Computed values

Crystal	Space group	Case	Functional	Remark	Result
the reaction HCOOH* → COOH* + H* on Mo(321) precovered with 1.2 PhEt per nm²	-	1.67 nm² cell, PhEt: ethylbenzene	r2SCAN+rVV10//rev-vdW-DF2	the same calculation in rev-vdW-DF2 missed its lab check on clean surfaces' barriers; any barrier to entering the layer is left out	Ea,app (from the gas-phase reactant) -1.74 eV
α-cristobalite SiO2(101) with 4.9 single silanols per nm²	-	band of the torsion of OH bonded to Si (one mode per cell) at the reacting site before the step O-HfBr3* + H2S → O-HfBr2(SH)* + HBr (earlier: HfBr4 binds at O-H and loses Br as HBr), 1.6 nm² cell	r2SCAN+rVV10	not checked against measurements	IR intensity per cell with the field normal to the surface 0.7 km/mol
gallium(III) nitride (GaN)	P63mc, hexagonal	ordered alloy with Fe on 1 of 8 Ga sites, hexagonal wurtzite, P3m1-symmetric Ga7FeN8 simulation cell with no net charge	r2SCAN	good to about 1 Å³	misfit volume per Fe solute atom with respect to the pure host 0.8 Å³
amorphous multicomponent oxide with In, Ga and Zn cations in a mole ratio of 2:3:1	-	Ga atom (bonded to 4 O at 1.81 to 1.89 Å), melt-quench model no. 6, without defects	HSE06 on r2SCAN geometries	such values missed their lab check; a learned potential made the glass	⁷¹Ga quadrupolar coupling constant C_Q -22.9 MHz
rutile (titania)	-	substitutional Os on the Ti site, M_tot = 0 μ_B at q = +4, M_tot = 1 μ_B at q = +3	r2SCAN + one-dimensional multiphonon theory with HSE06 coupling	an unsure charge correction; depends on the cell's size; from an extrapolated curve; other routes probably dominate; such values missed their lab check badly, and real capture can be far faster	electron capture cross-section σn at 300 K via direct multiphonon emission, defect charge q = +4 before capture 4.5e-20 cm²
hafnia (HfO2)	Pca21, orthorhombic	substitutional Ta on the Hf site adjacent to substitutional N on the O site, charge +1, spin 1/2, on the O site with 3 Hf at a mean 2.10 Å, about C1 symmetry, nucleus: O with 1 Ta at 2.14 Å and 3 Hf at 2.16 to 2.28 Å, 2.63 Å from the atom with the most spin	DD-PBE0 on HSE06 geometries	the electron may be partly the host's own	isotropic part of the ¹⁷O hyperfine tensor -17.4 MHz; ¹⁷O anisotropic HFCC A_aniso (A∥ = A_iso + 2A_aniso) -7.41 MHz; ¹⁷O quadrupole coupling constant -2.60 MHz; spin density integrated over the atom's Voronoi cell 0.043 electrons
Ti diffusion in bulk Cu	-	-	rev-vdW-DF2	the same calculation in r2SCAN missed its lab check	energy of Ti in the substitutional position above its ground-state configuration there 0.00 eV; relative energy of the substitutional Ti–vacancy pair on Cu sites, referenced to the most stable Ti state there 1.09 eV
amorphous InGaZnO4 (cooled at 270 K/ps)	-	O atom (neighbours Zn at 1.96 Å (which has 4 O), In at 2.10 Å (4 O), In at 2.24 Å (6 O), In at 2.37 Å (6 O)), defect-free, quenched sample 6, 1 eV broadening, energy scale calibrated to ZnO's measured peak	r2SCAN with half a core hole	such values missed their lab check; a learned potential made the glass	leading-edge position of the O K-edge XAS at σ_abs = 0.25 Mb 531.43 eV; E_centroid (O K-edge XAS, 528–548 eV) 538.23 eV; location of the 1st of 2 maxima in the O K-edge absorption cross-section 534.7 eV; position of the 2nd of 2 oxygen K-edge absorption peaks 536.9 eV
gas-phase dissociative ionization e⁻ + V(NtBu)H3 → V(NtBu)H2 + H⁺ + 2 e⁻	-	-	CCSD(T)//ωB97X-D3(BJ)	not checked against measurements; some of this molecule's thresholds have a large triples correction	thermodynamic threshold (T = 0 K) 16.12 eV
the reaction Pt(cyclo[CCHCHCHCH])(CH3)3* → Pt(CH3)3* + cyclo[CCHCHCHCH]* on Pt(111)	-	-	RPBE//rev-vdW-DF2	an adsorbate's ring lies on the surface, and has nearly left its metal; a pose with a barely broken bond is lower; the saddle has no imaginary mode on a rigid slab	forward activation barrier from the adsorbed reactant 0.08 eV
H2 adsorbed on Si-terminated tetragonal WSi2(112) precovered with 9.6 H per nm²	-	1.24 nm² cell	rev-vdW-DF2	-	H-H bond length of the adsorbed species 0.75 Å
wurtzite AlN	P63mc	Ca on Al's site next to Sc on Al's site, charge 0, spin 1/2, about C1 symmetry, nucleus: Al with 4 N at 1.85 to 1.93 Å, 1.93 Å from the atom with the most spin	HSE06	-	quadrupole coupling constant CQ(²⁷Al) 9.75 MHz; asymmetry of the EFG tensor 0.23; spin density integrated over the atom's Voronoi cell -0.001 electrons; s-orbital spin population in the atom's PAW sphere -0.002 electrons; l = 1 component of the spin population in the atom's PAW sphere -0.005 electrons; d-projected spin magnetization within the atom's PAW sphere 0.003 electrons
amorphous multicomponent oxide with In, Ga and Zn cations in a mole ratio of 10:1:1	-	Ga atom (bonded to 4 O at 1.82 to 1.90 Å), melt-quench model no. 5, without defects	HSE06 on r2SCAN geometries	such values missed their lab check; a learned potential made the glass	⁷¹Ga quadrupolar coupling constant C_Q 19.7 MHz
MoOCl4 adsorbed on Si-terminated tetragonal MoSi2(112) precovered with 6.5 CH3 per nm²	-	A = 1.24 nm²	optB88-vdW//rev-vdW-DF2	the same calculation in rev-vdW-DF2 missed its lab check on clean surfaces; the surface itself rearranges; the layer rearranges into a higher form than its reference, and a lower one may exist; an adsorbed state may be short-lived; the layer has a lower arrangement that the search missed; may include a further rebuilding of the surface	adsorption energy E_ads (negative = bound) -1.71 eV
SiCl3CH3 adsorbed on Si/Ti-terminated C54-TiSi2(131) (axes a < b < c)	-	-	rev-vdW-DF2	-	ΔE_ZPE upon adsorption 0 eV; net Bader charge of the adsorbate -0.08 e; adsorbate-induced work function change, one adsorbate per 1.11 nm² -0.63 eV; largest harmonic frequency of the adsorbed species 3032 cm-1
Ir(CH2CHCH2)3* → Ir(CH2CHCH2)2* + CH2CHCH2* on CO-precovered Ir(111) (5.6 CO/nm²)	-	A = 1.61 nm²	optB88-vdW//rev-vdW-DF2	the same calculation in rev-vdW-DF2 missed its lab check on clean surfaces' barriers; the barrier may be too high, as the path starts above the reactants' lowest state; no saddle was found on the path	energy of the highest point on the proposed path relative to the adsorbed reactant 0.65 eV
amorphous Ga-Zn oxide (Ga:Zn = 1:2)	-	O atom (bonded to 1 Ga and 3 Zn; 3.57 Å from the defect) at interstitial H (charge -1; as a hydroxyl; nearest metals Ga at 2.3 Å, Zn at 2.4 Å, Ga at 2.6 Å, Ga at 2.7 Å and Zn at 2.8 Å)	LAK on r2SCAN geometries	such values missed their lab check; a learned potential made the glass; it may ionize in a larger cell; metals trap two of the electrons, and in HSE06 such forms are almost never as stable as charge +1	nuclear quadrupole coupling constant C_Q of ¹⁷O -2.31 MHz
amorphous In-Zn oxide (In:Zn = 2:1)	-	O atom (bonded to 3 In and 1 Zn; 3.51 Å from the defect) at an O vacancy with one H 2.7 Å away (charge -1; as H on metal; the missing O was bonded to 3 In and 1 Zn; the metals nearest to the vacant site are In at 1.5 Å, In at 2.1 Å, Zn at 2.2 Å, In at 2.4 Å and In at 3.7 Å)	LAK on r2SCAN geometries	such values missed their lab check; a learned potential made the glass; it may ionize in a larger cell; metals trap two of the electrons, and in HSE06 such forms are almost never as stable as charge +1	nuclear quadrupole coupling constant C_Q of ¹⁷O -1.16 MHz
zircon-type ZrSiO4	-	vacancy on the O sublattice adjacent to substitutional La on the Zr site, +2 charge state, S = 1/2, symmetry close to C1	DD-PBE0 on HSE06 geometries	the defect's images may have set the spin's place	sum of La atomic spin populations 0.00 electrons; sum of O atomic spin populations 1.03 electrons; sum of Si atomic spin populations -0.01 electrons; sum of Zr atomic spin populations -0.02 electrons
β-phase Si3N4 (0001) surface with areal densities of 6.0 OH/nm² and 6.0 NH/nm²	-	band of the O-H stretch of hydrogen-bonded OH bonded to Si (the lower in wavenumber of 2 such; one mode per cell) at the reacting site after the step O-H* + Hf(NMe2)4 → O-Hf(NMe2)3* + HNMe2, simulation cell of 1.5 nm²	rev-vdW-DF2	the product may have lower forms	mean internuclear distance r of the bonds taking part in the stretch 0.993 Å
hexagonal lanthana	P-3m1, trigonal	substitutional Cr on the La site, charge -1, spin 2, about C1 symmetry, nucleus: La with 7 O at 2.34 to 2.77 Å, 4.03 Å from the atom with the most spin	PBEsol on HSE06 geometries	-	spin density integrated over the atom's Voronoi cell 0.009 electrons
amorphous Ga-Zn oxide (Ga:Zn = 1:1)	-	Ga atom (bonded to 5 O; 3.93 Å from the defect) at an O vacancy (charge +2; the missing O was bonded to 2 Ga and 1 Zn; nearest metals Ga at 2.7 Å, Ga at 3.2 Å, Ga at 3.3 Å, Zn at 3.4 Å and Ga at 3.5 Å)	r2SCAN	such values missed their lab check; a learned potential made the glass; includes a lasting rearrangement of the glass	⁷¹Ga quadrupolar coupling constant C_Q 18.2 MHz; asymmetry ηQ of the quadrupole coupling tensor 0.21
monoclinic ZrO2	P21/c	Li on Zr's site, charge -2, spin 1/2, about C1 symmetry, nucleus: Zr with 7 O at 2.03 to 2.25 Å, 2.17 Å from the atom with the most spin	DD-PBE0 on HSE06 geometries	this charge is never the stable one	spin density integrated over the atom's Voronoi cell -0.013 electrons
GeSe2 (amorphous)	-	reaction Se-Se + H2S → Se-SH + H-Se of one molecule with one Se-Se bond, chosen typical bond 2.35 Å, attacked Se 1×Se + 1×Ge, leaving Se 1×Se + 1×Ge at 94° to the bond	PBE0-D3(BJ) on r2SCAN+rVV10 geometries	the same calculation in r2SCAN+rVV10 missed its lab check on reaction energies; a learned potential made the glass	product-state energy with the free molecule plus empty glass as the zero of energy (negative = more stable) 0.01 eV
MFM capacitor of tetragonal (P4mm) PbTiO3 (001) with its VN(001) top and bottom electrodes shorted	-	16 cation planes thick, ending in TiO2 below and PbO above, rock-salt VN strained to fit the film, abrupt single-domain model, polarized away from the top interface	RPBE on r2SCAN+rVV10 geometries	not checked against measurements; the electrode is strained by up to 5.3%; sensitive to the k-mesh; carriers spilled into the film in r2SCAN+rVV10, so barriers and fields reflect a pinned band edge, not the interface	E⊥ in the film (normal to the film plane, negative if opposing P) -0.3 MV/cm
C_i near the SiO2/4H-SiC(1-100) interface	-	2.4 Å deep in the 4H-SiC at interface 1, +2 charge state bonded to 1 C + 2 Si, -2 charge state bonded to 1 C + 3 Si	HSE06	one site in one model; the defect moves or rebonds away from this site; its depth differs with its charge; this method missed its lab check	effective correlation energy U_eff at charge state +1 0.57 eV; effective correlation energy U_eff at charge state 0 1.12 eV; effective correlation energy U_eff at charge state -1 0.38 eV
amorphous indium-gallium oxide (2:1 In:Ga)	-	In atom (bonded to 6 O; 2.62 Å from the defect) at interstitial H (charge +1; as a hydroxyl; nearest metals Ga at 2.4 Å, In at 2.6 Å, Ga at 2.8 Å, Ga at 2.9 Å and In at 3.0 Å)	r2SCAN	such values missed their lab check, which had only other elements; a learned potential made the glass	¹¹⁵In C_Q -107 MHz; asymmetry ηQ of the quadrupole coupling tensor 0.30
polar Pca2₁ phase of HfO2 with 3.12 cat.% Be and compensating vacancies on 1.56% of O sites	-	(001) film, εxx = εyy = +2%, single SQS cell (Hf31BeO63), lowest unconstrained switching pathway found, 32 f.u. switched	HSE06 on r2SCAN+rVV10 geometries	-	theoretical electronic band gap (at the transition state) 5.61 eV
bare ruthenium (0001) substrate	-	band of the in-plane vibration of H bonded to three Ru (the higher in wavenumber of 2 such; 6 modes per cell) at the reacting site after the step SiH2* → SiH* + H* (earlier: SiH4 dissociates at its bond to H, then the fragment gives H to the face), simulation cell of 1.0 nm²	rev-vdW-DF2	such values missed their lab check in r2SCAN+rVV10; one H had left the Si atom beforehand, which the equation doesn't show; the product may have lower forms	intensity-weighted harmonic frequency ΣI_iω_i/ΣI_i 793 cm-1
amorphous multicomponent oxide with In, Ga and Zn cations in a mole ratio of 1:3:2	-	O atom (neighbours Ga at 1.78 Å (which has 4 O), Zn at 1.91 Å (5 O), Zn at 1.93 Å (3 O); 2.75 Å from the defect) at an O vacancy holding one H (charge -1; as H on metal; the missing O was bonded to 2 Ga and 1 Zn; nearest metals Ga at 1.5 Å, Ga at 1.7 Å, Zn at 2.3 Å, Ga at 3.2 Å and Ga at 3.3 Å)	r2SCAN	not checked against measurements; a learned potential made the glass; metals trap two of the electrons, and in HSE06 such forms are almost never as stable as charge +1; without the cell's charged background, about 0.2 eV higher per unit of positive charge; with the core hole its sign may differ	initial-state oxygen 1s core-electron binding energy minus its mean value in the film without defects -0.51 eV; initial-state O 1s core-level shift (CLS) from the same atom's binding energy in the pristine structure -0.28 eV
amorphous multicomponent oxide with In, Ga and Zn cations in a mole ratio of 1:3:6	-	Zn atom (bonded to 5 O; 3.13 Å from the defect) at interstitial H (charge -1; as H on metal; nearest metals In at 1.8 Å, Zn at 1.9 Å, Zn at 2.5 Å, Zn at 3.0 Å and Zn at 3.0 Å)	HSE06 on r2SCAN geometries	such values missed their lab check; a learned potential made the glass; usually not the lowest form at this charge	⁶⁷Zn quadrupolar coupling constant C_Q 36.2 MHz
C-type yttria	-	vacancy on the Y sublattice adjacent to substitutional N on the O site, charge 0, spin 1, on the Y site with 6 O at a mean 2.28 Å, about C1 symmetry, nucleus: O with 4 Y at 2.29 to 2.31 Å, 3.71 Å from the atom with the most spin	r2SCAN on HSE06 geometries	in a test radical the isotropic part was over 25% off the all-electron value	isotropic part of the ¹⁷O hyperfine tensor -0.88 MHz; ¹⁷O anisotropic HFCC A_aniso (A∥ = A_iso + 2A_aniso) -0.60 MHz